First-principles data

Formula	Symmetry	Functional	Remark	Result
tetragonal Cd4SSe2Te	I-42m	SCAN+rVV10	-	electron effective mass 0.09 m_0
CrV2NbN4	R3m	r²SCAN	-	atomic volume 9.5 Å3/atom
TaNi3Ge2	P63/mmc	PET-OMat-S (machine-learned potential)	-	atomic volume 13.1 Å3/atom
CuHf2Sb3	P-4m2	AM05	doubtful: it includes the strain energy of another functional's geometry	formation energy -0.39 eV/atom
rhombohedral ScZn3AlO6	R3m	AM05	-	directionally averaged hole effective mass (harmonic mean) 1.085 m_0
rhombohedral Zr5N4	R-3m	PBEsol	-	formation energy -1.76 eV/atom
tetragonal MgCrSi4O10	P4/ncc	PBEsol	-	lattice constant a 7.224 Å; lattice parameter c 14.76 Å; mass per unit volume 3.006 g/cm³; average nearest-neighbour interatomic distance 1.671 Å
tetragonal Mn8Sn	I4/mmm	r²SCAN	-	lattice constant a 7.618 Å; lattice parameter c 3.584 Å; mass per unit volume 8.914 g/cm³; average nearest-neighbour interatomic distance 2.318 Å; d_min(Mn–first shell) 2.260 Å; maximum first-shell bond length around manganese 2.835 Å